Simulation summary

When Mg5P8(10-1) (No. 12) is calculated with r2SCAN, the surface energy is 0.68 J/m2. We ran r²SCAN+rVV10 on the (0001) surface of Bi4SeS2 (R-3m) and found that its surface energy is 0.20 J/m2. We ran r²SCAN+rVV10 on Bi2AgF12(100) (No. 2) and found that its surface energy is 0.23 J/m2. When Ti3ON(11-23) (No. 161) is calculated with r2SCAN, the surface energy is 1.96 J/m2. When the (11-1) surface of Cu2HgGeTe2Se2 (C2) is calculated with r²SCAN+rVV10, the surface energy is 0.51 J/m2. When the (0001) surface of Fe3C (P6322) is calculated with r2SCAN, the surface energy is 2.52 J/m2. When chalcopyrite lithium aluminum telluride(102) is calculated with r²SCAN+rVV10, the surface energy is 0.51 J/m2. We ran r2SCAN on AlNaK2O3(110) (No. 12) and found that its surface energy is 0.63 J/m2.